{"formula": "rhombohedral CsZnCdBO3Cl2", "sg": "R3", "xc": "DFT-r2SCAN", "enthalpy of mixing ΔH_mix from the R32 end members CsZn2BO3Cl2 and CsCd2BO3Cl2 [meV per atom]": -1.910}